DFT results

## CsBOS (space group Pnma, no. 62)
r²SCAN+rVV10 results
calculated density: 3.43 g/cc
crystal binding energy relative to isolated atoms: 5.03 eV per atom

## Mg3La2N4 (space group P-3m1, no. 164)
r2SCAN results
calculated density: 4.83 g/cc
formation energy with respect to competing phases: 192 meV per atom
crystal binding energy relative to isolated atoms: 4.57 eV per atom

## NiFeGe (space group F-43m, no. 216)
r2SCAN results
calculated density: 7.31 g/cc
formation energy with respect to competing phases: 101 meV per atom
crystal binding energy relative to isolated atoms: 4.48 eV per atom
electronic density of states at the Fermi level N(E_F): 0.35 per eV per atom

## Cr2HgO7 (space group R-3c, no. 167)
r²SCAN+U results
calculated density: 3.83 g/cc

## VNaS2 (space group Cm, no. 8)
r²SCAN+rVV10 results
calculated density: 3.25 g/cc
formation energy with respect to competing phases: -54 meV per atom
crystal binding energy relative to isolated atoms: 4.40 eV per atom

## Tl7CdCs2 (space group P4_2/mcm, no. 132)
r2SCAN results
calculated density: 8.30 g/cc
formation energy with respect to competing phases: 27 meV per atom
crystal binding energy relative to isolated atoms: 1.81 eV per atom
electronic density of states at the Fermi level N(E_F): 0.49 per eV per atom

## Hg2PbF4 (space group P4/nmm, no. 129)
r2SCAN results
calculated density: 9.27 g/cc
formation energy with respect to competing phases: 38 meV per atom
crystal binding energy relative to isolated atoms: 2.87 eV per atom

## BaAuGe3 (space group I4mm)
PBE results
calculated density: 7.86 g/cc
formation energy with respect to competing phases: -29 meV per atom
crystal binding energy relative to isolated atoms: 3.69 eV per atom
electronic density of states at the Fermi level N(E_F): 0.25 per eV per atom

## PtMgLu2O6 (space group P2_1/c, no. 14)
r2SCAN results
calculated density: 9.90 g/cc
formation energy with respect to competing phases: 42 meV per atom
crystal binding energy relative to isolated atoms: 6.05 eV per atom

## NaCrTc2O6 (space group R3)
r²SCAN+U results
calculated density: 5.60 g/cc

## KScSi2O7H2 (space group P2_1, no. 4)
r²SCAN+rVV10 results
calculated density: 2.68 g/cc
formation energy with respect to competing phases: 49 meV per atom
crystal binding energy relative to isolated atoms: 5.69 eV per atom

## Mg(BrO3)2 (magnesium bromate) (space group P-3, no. 147)
r2SCAN results
calculated density: 3.64 g/cc
formation energy with respect to competing phases: 173 meV per atom
crystal binding energy relative to isolated atoms: 2.88 eV per atom

## W3MoB4 (space group Pmm2)
r2SCAN results
calculated density: 13.87 g/cc
formation energy with respect to competing phases: 10 meV per atom
crystal binding energy relative to isolated atoms: 7.19 eV per atom
electronic density of states at the Fermi level N(E_F): 0.40 per eV per atom

## BaRb2Br4 (space group I-42d, no. 122)
r²SCAN+rVV10 results
calculated density: 4.24 g/cc
formation energy with respect to competing phases: -3 meV per atom
crystal binding energy relative to isolated atoms: 3.64 eV per atom

## TlLu2S2I3 (space group Imm2)
PBE results
calculated density: 5.06 g/cc
formation energy with respect to competing phases: 43 meV per atom
crystal binding energy relative to isolated atoms: 4.00 eV per atom

## CuLiNa2Te2 (space group P-4m2, no. 115)
r2SCAN results
calculated density: 4.40 g/cc
formation energy with respect to competing phases: 11 meV per atom
crystal binding energy relative to isolated atoms: 2.91 eV per atom

## CrAsS (space group Pmn21)
PBE results
calculated density: 5.00 g/cc
formation energy with respect to competing phases: 95 meV per atom
crystal binding energy relative to isolated atoms: 3.74 eV per atom
electronic density of states at the Fermi level N(E_F): 0.08 per eV per atom

## AgKBr3 (space group Pnma, no. 62)
HSEsol results
calculated density: 4.30 g/cc
formation energy with respect to competing phases: 23 meV per atom

## CdBiO2Cl (space group P2_1/m, no. 11)
r2SCAN results
calculated density: 6.59 g/cc
formation energy with respect to competing phases: 31 meV per atom
crystal binding energy relative to isolated atoms: 3.42 eV per atom

## HfOsB2 (space group Pnma)
r2SCAN results
calculated density: 14.27 g/cc
crystal binding energy relative to isolated atoms: 7.43 eV per atom
electronic density of states at the Fermi level N(E_F): 0.209 per eV per atom

## CrLaS3 (space group Cmcm, no. 63)
r2SCAN results
calculated density: 4.74 g/cc
crystal binding energy relative to isolated atoms: 5.02 eV per atom
observed: CrLaS3 (triclinic): density = 4.24 g/cm³ (single crystal, X-ray density)

## Mn4TaS8 (space group Cm)
r2SCAN results
calculated density: 4.09 g/cc
formation energy with respect to competing phases: 63 meV per atom
crystal binding energy relative to isolated atoms: 4.35 eV per atom

## In6Pd5 (space group P4/mmm, no. 123)
PBE results
calculated density: 9.56 g/cc
formation energy with respect to competing phases: 27 meV per atom
crystal binding energy relative to isolated atoms: 3.41 eV per atom
electronic density of states at the Fermi level N(E_F): 0.37 per eV per atom

## orthorhombic lanthanum tantalate
PBE results
calculated density: 7.56 g/cc
formation energy with respect to competing phases: 10 meV per atom
crystal binding energy relative to isolated atoms: 7.37 eV per atom